Calculated properties

formula  case  method  remark  electron barrier shift (positive for an increase in effective work function) [eV]
Al_N in the TiN(001)/m-HfO2(010)/TiN(001) stack with 3.7 excess O per nm²  2.4 Å off the electrode's outermost plane at interface 1, site: 5 Ti, 9.4×10¹³ per cm²  LAK  one site in one model; the defect moves or rebonds away from this site; includes a wider rearrangement of the stack; only its sign was checked against measurements  -0.04